diamond(100)-(2×1), with one H on each dimer atom, after adsorbing 7.9 O per nm² (1.01 nm² slab cell) was studied in HSE06//r2SCAN+rVV10 (remark: r2SCAN+rVV10 missed its lab check on level shifts), where its highest occupied energy level in the top half of the slab with respect to vacuum equals -5.85 eV and its E_LUMO − E_vac for the upper half of the slab equals -0.59 eV. initially clean anatase TiO₂(001) after adsorption of 10.9 HCl/nm² (1.28 nm² slab cell) was studied in r2SCAN+rVV10 (remark: a rebuilt layer, which a real surface needn't reach; the starting surface has a lower form), where its highest occupied energy level in the top half of the slab with respect to vacuum equals -8.12 eV and its E_LUMO − E_vac for the upper half of the slab equals -5.71 eV.